When CH2C(CH2)NCHCH adsorbed on Ni/Si-terminated NiSi(010) (axes b < a < c) is calculated with r²SCAN+rVV10//rev-vdW-DF2 (remark: the same calculation in rev-vdW-DF2 missed its lab check), the formation energy relative to CH₄(g), NH₃(g) and H₂(g) is 4.44 eV.
When a Zn atom (neighbours O at 1.93, 1.95, 1.98 and 2.00 Å; nearest metal Ga at 2.72 Å) in InGaZnO₄ (amorphous, low density, 5.53 g/cm³) (defect-free, melt-quenched sample 7) is calculated with LAK ΔSCF on r²SCAN geometries (remark: not checked against measurements; a learned potential made the glass), the Zn 2p chemical shift in binding energy, referenced to the average of all Zn sites in the defect-free film is 0.02 eV.
We ran ωB97M-V/SMD//B3LYP-D4 on the first transition state in the aqueous cleavage of the Ga-N bond of Ga(OH)2(H2O)-NHGa(OH)2(H2O) (a cluster model of GaN) by HF2⁻ (3 further explicit waters, etchant at 1 mol/L, a path on which the metal first binds the new group; at this point: Ga-F forms) and found that its Ga-N Wiberg bond order (bond to the leaving group) is 0.51, its partial charge on the central Ga from IAO population analysis is 1.33 e, its intrinsic atomic orbital (IAO) charge of the departing nitrogen is -0.95 e and its Wiberg index of the developing Ga···F bond is 0.16.
We ran rev-vdW-DF2 on r²SCAN+rVV10 geometries on the reaction Si-F + NH3 → Si-NH2 + HF of one molecule with one Si-F bond in fluorosilicate glass (SiOF) with 7% F (modelled as Si36F8O68) (mean over 3 typical bonds) (remark: barely checked against measurements; the glass is a bond-switching model; probably about 0.2 eV too low, to judge by coupled cluster on molecules) and found that its relative TS energy ΔETS (w.r.t. the gas-phase reactant and guest-free glass) is 0.78 eV and its Ea (from the molecule's lowest state next to the bond) is 1.19 eV.
We ran r²SCAN+rVV10 on wurtzite GaN with 41.7% Sc on the cation sublattice (stress-free, Ga₂₈Sc₂₀N₄₈ SQS supercell, one configuration) and found that its lattice parameter a is 3.333 angstrom and its c-axis lattice parameter is 5.182 angstrom.
When Cl-doped SnO₂ (P42/mnm, 2.08% of O sites substituted, 1.1×10²¹ cm⁻³) (ordered neutral dopants, lattice constants fixed at pristine r2SCAN values, dopant site symmetry mm2, SOC neglected) is calculated with HSE06 on r²SCAN geometries (remark: not checked against measurements; another form is close in energy, and other methods may prefer it), the height of the Fermi level above the conduction band bottom is 1.347 eV.
When an O atom (bonded to 4 In; 2.66 Å from the defect) at an O vacancy holding one H (charge -1; as H on metal; the missing O was bonded to 3 In; nearest metals In at 1.8 Å, In at 2.0 Å, In at 2.5 Å, Zn at 2.6 Å and In at 3.6 Å) in amorphous mixed oxide of indium, gallium and zinc in the atomic proportions 3:1:1 is calculated with LAK on r²SCAN geometries (remark: such values missed their lab check; a learned potential made the glass; metals trap two of the electrons, and in HSE06 such forms are almost never as stable as charge +1), the ¹⁷O quadrupolar coupling constant C_Q is -1.97 MHz.
We ran transition-state theory on r²SCAN+rVV10 on the reaction Ga (second layer) + Ge (top layer) → Ga (top layer) + Ge (second layer) (direct exchange between the top two layers; the two bonded atoms swap places directly, with no adatom or vacancy to help) on clean Ge(001)-2×1 (2.56 nm² cell) (remark: not checked against measurements) and found that its lg(k/s⁻¹) at 300 °C is 3.3, its lg(k/s⁻¹) at 400 °C is 4.8 and its lg(k/s⁻¹) at 500 °C is 5.9.
When Mo₆AgTe₆ [C2/m] (relaxed using the r2SCAN functional, b the shortest axis and a the longest) is calculated with r²SCAN with spin–orbit coupling (remark: without dispersion, so weakly bound layers or chains may lie too far apart), the ⟨vF⟩ is 2.35 ×10⁵ m/s.
When Sr-doped polar orthorhombic Hf₀.₅Zr₀.₅O₂ (Pca2₁) with Sr on 3.12% of cation sites and charge-compensating vacancies on 1.56% of O sites ((001) film, -3% biaxial strain, one Zr₁₆Hf₁₅SrO₆₃ SQS) is calculated with r²SCAN+rVV10, the average effective coordination number of Sr is 6.2, the average bond length of Sr is 2.421 angstrom, the average effective coordination number of Hf is 6.7, the average bond length of Hf is 2.105 angstrom, the average effective coordination number of Zr is 6.6 and the average bond length of Zr is 2.120 angstrom.
We ran r²SCAN+rVV10 with spin–orbit coupling on S-site N₂ substitutional in a freestanding trigonal-prismatic (2H) WS₂ monolayer (remark: the same atoms are lower as another defect; such values missed their lab check) and found that its (0/+) defect level above the top of the valence band is -0.24 eV, its (0/+) defect level below the bottom of the conduction band is 1.95 eV, its (+1/0) charge transition level relative to the vacuum level is -5.96 eV, its (-/0) defect level above the top of the valence band is 1.85 eV, its (-/0) defect level below the bottom of the conduction band is -0.14 eV and its (0/-1) charge transition level relative to the vacuum level is -3.87 eV.
When W on Ga's site in wurtzite GaN [P63mc] (charge +3, no free-carrier scattering, 1e20 defects/cm³, 300 K, relaxation-time approximation) is calculated with r²SCAN + T-matrix and Boltzmann transport (remark: this method missed its lab check on dopants that give free carriers; the defect's scattering is probably a little low), the frequency up to which the spectral thermal conductivity integrates to 50% of κ_lat is 1.7 THz and the phonon MFP at 50% thermal conductivity accumulation is 1100 nm.
We ran r²SCAN+rVV10 with HSE06 band edges on a boron substitutional on sulfur (B(S)) in wurtzite cadmium(II) sulfide [P6₃mc] and found that its (+/3+) defect level above the top of the valence band is 0.78 eV, its (+/3+) defect level below the bottom of the conduction band is 1.44 eV, its (-/+) defect level above the top of the valence band is 1.78 eV and its (-/+) defect level below the bottom of the conduction band is 0.45 eV.
We ran HISS on interstitial potassium (Kᵢ) in α-quartz silicon dioxide (total spin moment of 0 μB in the +1 charge state and 1 μB in the 0 charge state) (remark: one charge is never the lowest (negative U); this method missed its lab check) and found that its (0/+) defect level above the top of the valence band is 8.38 eV and its (0/+) defect level below the bottom of the conduction band is 0.60 eV.
We ran optB88-vdW//r²SCAN+rVV10 on 1,2,4-triazole adsorbed on non-crystalline Al₂O₃ with 7.2 surface OH groups per square nanometer (simulation cell cross-section 1.11 nm²) (remark: not checked against measurements; includes a surface proton's move; one patch of a glass that a learned potential made; the slab has a lower form) and found that its non-dissociative adsorption energy (negative if bound) is -1.56 eV.
When Ge(OH)₂F–SiH₃ + H2O (aqueous Ge–Si cleavage, SiGe cluster model) (associative mechanism, in pure water, 3 extra water molecules treated explicitly) is calculated with LC-ωPBE-D3(BJ)/SMD//B3LYP-D4 (remark: this method missed its lab check; ωB97M-V's barriers for Ge and SiGe are far above those from measured etch rates), the largest free energy barrier at 25 °C measured from the reactants or any preceding minimum is 194.3 kJ/mol and the log₁₀(k_TST/s⁻¹) per bond (pure H₂O, 25 °C) is -21.3.
We ran HSE06 hybrid DFT on migration of the manganese interstitial in 4H-carborundum [P6₃mc] (path: the lowest for long-range travel within one plane, charge +2) (remark: the supercell may bias an open shell's anisotropy; not checked against measurements) and found that its dE_m/dε for in-plane biaxial strain, (001) plane (ε > 0 in tension) is 84 meV/%, its minimum strain derivative of the migration barrier over orientations, uniaxial stress along [100] (tensile strain positive) is 18 meV/% and its largest (most positive) strain coefficient of the migration energy among orientations, under uniaxial tension along [100] is 58 meV/%.
We ran HSE06 on r²SCAN geometries on the recoil ejection of H from the surface of Si(100)-(2×1):H with one H per dimer Si atom (T = 0 K, cell area A = 1.18 nm², outward recoil ⊥ surface, outermost H bound to 1 surface Si) (remark: the same calculation in r2SCAN missed its lab check on differences between elements' cohesive energies) and found that its unrelaxed removal energy of neutral H (all atoms fixed) is 3.49 eV.
We ran GGA-PBEsol on the band of the antisymmetric deformation of CH3 bonded to N (12 modes per cell) at the reacting site after the step N-H* + Hf(NMe2)4 → N-Hf(NMe2)3* + HNMe2 on AlN(10-10), with one NH2 on each top Al and one H on each top N (0.9 nm² cell) (remark: not checked against measurements; the product may have lower forms; rough, from few k-points) and found that its in-plane infrared intensity Ix + Iy per cell is 89 km/mol.
We ran scalar-relativistic r²SCAN on a pair of neutral Si and Os atoms in vacuum (lowest-energy state found, separate α and β spatial orbitals) (remark: spin-contaminated, so the true ground state's may differ) and found that its net number of unpaired electrons at 1.3 Å is 0.00.
We ran r2SCAN meta-GGA on a Ga atom (bonded to 4 O; to 5 O without the defect; 2.52 Å from the defect) at an O vacancy (charge +2; the missing O was bonded to 2 In, 1 Ga and 1 Zn; nearest metals Zn at 1.9 Å, In at 2.3 Å, In at 2.5 Å, Ga at 2.5 Å and Ga at 3.6 Å) in amorphous mixed oxide of indium, gallium and zinc in the atomic proportions 10:1:1 (remark: not checked against measurements; a learned potential made the glass; without the cell's charged background, about 0.2 eV higher per unit of positive charge; with the core hole its sign may differ) and found that its initial-state gallium 1s core-electron binding energy minus its mean value in the film without defects is 0.22 eV and its Ga 1s binding energy shift in the initial-state approximation, relative to the same atom without the defect is 0.34 eV.
When the gas-phase dissociative ionization e⁻ + Mo(C4H6)(CO)2 → Mo(CO)2⁺ + 1,3-C4H6 + 2 e⁻ (ligand: butadiene) is calculated with B2GP-PLYP-D3(BJ)//ωB97X-D3(BJ) (remark: not checked against measurements), the 0 K thermochemical threshold energy is 10.38 eV.
We ran PBEsol ΔSCF on r²SCAN geometries on the aluminum-fluorine pair (Al(Ga)–F(O)) in β-gallia [C2/m] (charge +1, on the Ga site with 6 O at 1.94 to 2.07 Å and the O site with 3 Ga at 1.84 to 1.94 Å, atom: Ga with 3 O at 1.80 to 1.82 Å and 1 F at 1.95 Å, 2.0 Å from the defect) (remark: such values missed their lab check, which had only other elements) and found that its Ga 2p core-level shift relative to the same site in the perfect crystal is 0.97 eV and its Ga 2p binding energy minus its site-averaged value in the defect-free lattice is 1.04 eV.
When an O atom (neighbours Ga at 1.91 Å (which has 5 O), Ga at 1.93 Å (4 O), In at 2.21 Å (6 O), In at 2.35 Å (5 O); 2.06 Å from the defect) at an O vacancy (charge +2; the missing O was bonded to 1 In and 2 Ga; nearest metals In at 1.9 Å, Ga at 2.0 Å, Ga at 2.1 Å, In at 3.3 Å and In at 3.4 Å) in In-Ga-O in the amorphous phase (In:Ga at. ratio 1:2) is calculated with HSE06 on r²SCAN geometries (remark: such values missed their lab check; a learned potential made the glass; includes a lasting rearrangement of the glass), the ¹⁷O quadrupolar coupling constant C_Q is -3.13 MHz and the quadrupolar asymmetry parameter ηQ is 0.77.